{"compound": "Au monomer at a close-packed step on Ag(100)", "method": "transition-state theory on PBEsol with r2SCAN+rVV10's prefactor", "remark": "the same calculation in r2SCAN+rVV10 missed its lab check on barriers", "hop-over (roll-over) step-descent rate per path at 25 °C [s⁻¹]": 0.099, "hop-over (roll-over) step-descent rate per path at 100 °C [s⁻¹]": 46, "hop-over (roll-over) step-descent rate per path at 250 °C [s⁻¹]": 51000, "hop-over (roll-over) step-descent rate per path at 400 °C [s⁻¹]": 2.5e+06}
{"compound": "single Al adatom at a triangular-microfacet step edge (B step) on the (0001) face of Os", "method": "transition-state theory on r2SCAN+rVV10", "remark": "this method missed its lab check on barriers", "hop-over (roll-over) step-descent rate per path at 25 °C [s⁻¹]": 1.7e+06, "hop-over (roll-over) step-descent rate per path at 100 °C [s⁻¹]": 3.3e+07, "hop-over (roll-over) step-descent rate per path at 250 °C [s⁻¹]": 9.5e+08, "hop-over (roll-over) step-descent rate per path at 400 °C [s⁻¹]": 6.2e+09}